Calculated properties

AuCu3Sn4 (C2/m) / PET-OMat-S (machine-learned potential) / enthalpy of formation: -0.07 eV per atom